Calculated properties

hydroxylated α-cristobalite SiO₂(101) (single silanols, 4.9 OH/nm²), band of the antisymmetric C-H stretch of CH3 bonded to Hf (2 modes per cell) at the reacting site after the step O-H* + Hf(MeCp)2Me(OMe) → O-Hf(MeCp)Me(OMe)* + MeCpH, 1.6 nm² per periodic cell | DFT (PBEsol) (remark: such values missed their lab check in r2SCAN+rVV10; the product may have lower forms) | intensity-weighted centroid of the harmonic frequencies: 3008 1/cm